Calculated properties

Within MS-PBEl, triclinic C₂₄H₁₈NPS in P1̄ (remark: doubtful) is found to have a harmonic average of the effective mass of holes over crystal directions of 4.769 m_e. Within PBEsol+D3(BJ), KNaTl2Cl8 in I-4 (-3% uniaxial strain along [100], other dimensions held) (remark: doubtful) is found to have a harmonic average of the effective mass of holes over crystal directions of 2.021 m_e. orthorhombic Na₂NiO₂ in Immm (-1% biaxial strain parallel to (100)) was studied in mBJ (remark: doubtful), where its harmonic average of the effective mass of holes over crystal directions equals 4.375 m_e. triclinic C₁₀H₂₄Cu₂N₄O₈ in P1̄ was studied in rVV10 (remark: not the ground state; doubtful), where its harmonic average of the effective mass of holes over crystal directions equals 3.467 m_e. rhombohedral Ba₂AuO₂I in R3̄m was studied in LAK (remark: doubtful), where its harmonic average of the effective mass of holes over crystal directions equals 4.598 m_e. Pb3Mg2Se2Te3 in Immm was studied in r2SCAN, where its harmonic average of the effective mass of holes over crystal directions equals 0.329 m_e. orthorhombic Si₂CN₄ in Aea2 was studied in r2SCAN (remark: doubtful), where its harmonic average of the effective mass of holes over crystal directions equals 2.022 m_e. Within LDA, rhombohedral cesium tin fluoride in R3c is found to have a harmonic average of the effective mass of holes over crystal directions of 1.257 m_e.